First-principles data

a bilayer of MoSiGeN4 (N-Si-N-Mo-N-Ge-N from the bottom) on WSi2N4 in AbBcBbA CaAbAaC stacking, sites lettered from the bottom, anions in capitals, strained to a common lattice; LDA (remark: not checked against measurements); stacking energy relative to AbBcBbA BcCaCcB 0.10 meV per unit cell; vertical distance between the nearest atomic planes of adjacent layers 2.992 Å; potential step ΔV (upper minus lower vacuum) -716.4 mV; in-plane rigid-layer mode frequency 15.2 cm^-1; LB mode frequency (rigid-layer approximation) 24.6 cm^-1